We ran PBEsol on Ga2AlP3 (P3m1) (-2.4% uniaxial strain along [1-100]) and found that its volume is 20.0 Å³/atom.
When rutile vanadium dioxide (P4_2/mnm) (+2.25% shear strain between [001] and [110]) is calculated with PBE, the density of states within about 0.2 eV of the Fermi level is 0.513 states/eV per atom, the spin polarisation near the Fermi level is 96.55 %, the largest spin moment on one atom is 1.052 μB, the energy relative to the unstrained cell is 1.989 meV/atom and the shear stress is 2.820 GPa.
When Y4AlN5 (C2/m) is calculated with PBE, the electron effective mass is 0.24 m_e.
When monoclinic N7 Nb2 Ta2 V3 (C2/m) is calculated with r2SCAN, the lattice constant a is 13.22 Å, the lattice constant b is 3.039 Å, the lattice constant c is 7.539 Å, the density is 9.468 g/cm³, the mean distance to the nearest neighbour is 2.059 Å and the β of the conventional cell is 112.3 °.
We ran PBE on MoSiC2 (P-4m2) (+1% biaxial strain in the (001) plane) and found that its density of states within about 0.2 eV of the Fermi level is 0.686 states/eV per atom, its mean Fermi velocity is 3.827 10⁵ m/s, its energy relative to the unstrained cell is 2.045 meV/atom and its mean in-plane stress, positive in tension is 2.765 GPa.
We ran PBE on cubic double perovskite CoPb2TeO6 (remark: not the ground state) and found that its magnetic moment is 0.30 μB/atom.
We ran LAK on tetragonal Nb2 Ta3 (I4/mmm) and found that its density of states within about 0.2 eV of the Fermi level is 1.308 states/eV per atom.
We ran r2SCAN on hexagonal C3 In1 Nb4 (P6_3/mmc) and found that its density of states within about 0.4 eV of the Fermi level is 0.272 states/eV per atom.
When Ba2TiSnO6 (P4mm) is calculated with rigid-ion Morse (force field) (remark: doubtful), the volume is 13.4 Å³/atom.
We ran PBE+D3 on tetragonal Ba1 Cu1 S4 Sn1 (I4mm) (remark: doubtful: it includes the strain energy of another functional's geometry) and found that its formation energy is -0.56 eV/atom.
We ran vdW-DF-cx on orthorhombic S5 Sb1 Ta1 (Amm2) and found that its formation energy is -0.35 eV/atom.
When WRh (Pm-3m) (on the lattice of WMo) is calculated with PBE, the mean distance to the nearest neighbour is 2.745 Å and the mean distance from the Rh site to its 8 nearest neighbours is 2.745 Å.
When monoclinic Cd1 Hg3 Se1 Te4 Zn1 (Cm) (+2.4% biaxial strain in the (010) plane) is calculated with PET-MAD-S 1.6 (machine-learned potential), the volume is 33.6 Å³/atom.
When tetragonal Bi2 Co1 Ni1 O6 (P4mm) is calculated with PBEsol, the magnetic moment is 0.14 μB/atom.
We ran PET-OMAD-S (machine-learned potential) on a 2D form of Sb1 Sc1 Se1 Te2 (-2.4% biaxial strain in its plane) (remark: without LO-TO splitting) and found that its highest zone-center phonon is 248 cm-1.
When antiperovskite Sc3InN (Pm-3m) (-1.5% biaxial strain in the (001) plane) is calculated with r2SCAN+SOC, the density of states within about 0.2 eV of the Fermi level is 0.446 states/eV per atom.
When tetragonal Mg2 S1 Se1 (P-4m2) is calculated with PBE, the lattice constant a is 4.132 Å, the lattice constant c is 5.835 Å, the density is 2.661 g/cm³ and the mean distance to the nearest neighbour is 2.507 Å.
When LiCaGa2 (F-43m) is calculated with LDA, the density of states within about 0.2 eV of the Fermi level is 0.486 states/eV per atom and the mean Fermi velocity is 5.665 10⁵ m/s.
We ran LDA on tetragonal Cs1 I5 Pb2 (I4/mcm) and found that its hole mass (harmonic mean over directions) is 0.825 m_e.
When rhombohedral Hf1 N4 Nb3 (R-3m) is calculated with SCAN, the density of states within about 0.2 eV of the Fermi level is 0.415 states/eV per atom.
When LuZrTaV (Pmm2) is calculated with PBEsol, the density of states within about 0.2 eV of the Fermi level is 1.020 states/eV per atom and the mean Fermi velocity is 3.148 10⁵ m/s.
When hexagonal C2 In1 Nb1 (P6_3mc) (+2.4% biaxial strain in the (11-20) plane) is calculated with PBEsol (remark: doubtful), the electron effective mass is 0.68 m_e.
When monoclinic Hf1 Pt1 S4 (P2/m) is calculated with optB88-vdW, the lowest optical phonon at the zone centre (negative if imaginary) is -72.81 cm⁻¹.
We ran PBE on beta-quartz silica (+3% biaxial strain in the (0001) plane, other dimensions held) and found that its mean distance to the nearest neighbour is 1.647 Å, its shortest distance from O to its first shell of neighbours is 1.647 Å and its longest distance from O to its first shell of neighbours is 1.647 Å.
When monoclinic Ge2 N8 Si3 Sn1 (C2) is calculated with PBE0@PBE, the calculated smallest direct gap is 4.659 eV.
When tetragonal Al1 O6 Sr2 V1 (P4/mmm) is calculated with PET-MAD-S 1.6 (machine-learned potential), the lowest optical phonon at the zone centre (negative if imaginary) is -275.6 cm⁻¹.
We ran PBEsol on monoclinic cuprous chromite (C2/m) (-0.5% biaxial strain in the (001) plane) (remark: doubtful) and found that its hole mass (harmonic mean over directions) is 2.577 m_e.
We ran PBEsol on a 2D form of S8 Sn1 Zr3 and found that its work function is 6.49 eV.
We ran r2SCAN on WN (P63mc) and found that its density of states within about 0.2 eV of the Fermi level is 0.655 states/eV per atom.
When rhombohedral Co1 Pd1 (R-3m) is calculated with RPBE, the magnetic moment is 1.08 μB/atom. Measurements on Co1 Pd1 (Fm-3m) find a saturation moment per atom of 1.16 μB (extrapolated to 0 K and infinite field, magnetic induction).
When hexagonal Ag1 Ge1 N4 Sc2 (P-6m2) is calculated with LDA (remark: doubtful: it includes the strain energy of another functional's geometry), the formation energy is -0.81 eV/atom.
We ran PBEsol on cubic strontium fluoride (Fm-3m) (+1.6% biaxial strain in the (110) plane) and found that its density is 4.271 g/cm³, its mean distance to the nearest neighbour is 2.497 Å, its shortest distance from F to its first shell of neighbours is 2.497 Å, its longest distance from F to its first shell of neighbours is 2.529 Å and its strain normal to the (110) plane is -1.352 %. Measurements on unstrained SrF2 (Fm-3m) find a density of 4.24 g/cm³ (293 K).